Calculated properties

- bare Co(0001) slab, surface Co atom (bonded to 9 Co, and to O and C of the adsorbate; level with the adsorbate-free surface's top heavy atom; one of 2 alike) beside the adsorbed product of the step Mo(CO)6 → Mo(CO)5* + CO*, surface coverage 1.19 nm⁻²: RPBE ΔSCF on r2SCAN+rVV10 geometries (remark: its lab check passed, but had no case like this; the product may have lower forms; about the mean of a spin-split line) binding energy offset of the cobalt 2p3/2 photoemission peak from the substrate's own peak -0.08 eV